Computed values

Crystal  Theory  Remark  Heat of reaction at 298 K (ΔH) [eV]
overall reaction Mo(C6H6)(CO)3(g) + 6 O2(g) → Mo(s) + 6 CO2(g) + 3 CO(g) + 3 H2(g)  ωB97M-V with measured sublimation enthalpies  this method missed its lab check  -24.40